Compound	Symmetry	Method	Remark	Result	expt.
CdO	P63/m, No. 176	r²SCAN	-	mass per unit volume 5.350 g/cm3; average nearest-neighbor distance 2.134 angstrom; a-axis length 8.620 angstrom; c-axis length 3.716 angstrom; ⟨d_NN⟩ (Cd site, 4-fold coordination) 2.210 angstrom	CdO (Fm-3m): density 8.15 g/cm³ (293 K, crystalline)
K2Ag2ThS4	C2/m	r²SCAN	-	mass per unit volume 4.778 g/cm3; average nearest-neighbor distance 2.751 angstrom; a-axis length 15.10 angstrom; lattice parameter b 4.173 angstrom; c-axis length 7.724 angstrom; conventional unit cell angle β 110.9 deg	-
BaCuSn	P-6m2, No. 187	PBEsol	-	mass per unit volume 6.122 g/cm3; average nearest-neighbor distance 2.915 angstrom; a-axis length 4.455 angstrom; c-axis length 5.043 angstrom; ⟨d_NN⟩ (Cu site, 3-fold coordination) 2.572 angstrom	-
Ta5NbC4	P4/m	r²SCAN	-	mass per unit volume 14.42 g/cm3; average nearest-neighbor distance 2.317 angstrom; a-axis length 6.184 angstrom; c-axis length 3.148 angstrom; average bond length from Nb to its 4 closest atoms 2.379 angstrom; average bond length from Ta to its 4 closest atoms 2.372 angstrom	-
Sr2MgN6C6O6	R-3	HSE06	-	mass per unit volume 3.326 g/cm3; average nearest-neighbor distance 1.475 angstrom; a-axis length 6.797 angstrom; c-axis length 16.91 angstrom; ⟨d_NN⟩ (Sr site, 9-fold coordination) 2.750 angstrom	-
wurtzite CdSe	-	r²SCAN	-	mass per unit volume 5.504 g/cm3; average nearest-neighbor distance 2.655 angstrom; a-axis length 4.340 angstrom; c-axis length 7.079 angstrom; average bond length from Se to its 4 closest atoms 2.657 angstrom	density 5.6738 g/cm³ (cadmoselite, X-ray density), a = 4.3, c = 7.002 Å (wurtzite)
Ag2InGaSe4	I-42m	r²SCAN	-	mass per unit volume 5.634 g/cm3; average nearest-neighbor distance 2.509 angstrom; a-axis length 5.789 angstrom; c-axis length 12.60 angstrom; ⟨d_NN⟩ (Ag site, 4-fold coordination) 2.643 angstrom	-
Ba2CrNbS4O2	I4/mmm, No. 139	r²SCAN	not the ground state	mass per unit volume 4.950 g/cm3; average nearest-neighbor distance 2.392 angstrom; a-axis length 7.031 angstrom; c-axis length 7.869 angstrom; average bond length from O to its 2 closest atoms 1.967 angstrom; average bond length from S to its 2 closest atoms 2.486 angstrom	-